DFT results

We ran PBEsol on the asymmetric 44.4° grain boundary (1 -11 5)/(-1 -1 1) (Σ21) in fluorite CoSi2 (remark: not checked against measurements) and found that its grain boundary energy (γgb) is 1.18 J m⁻².
We ran RPBE on an asymmetric 60° GB with boundary planes (-9 3 4) and (-5 -1 20) in MoSi2 with the C11b structure (remark: not checked against measurements; a lower structure may exist) and found that its grain boundary energy (γgb) is 1.52 J m⁻².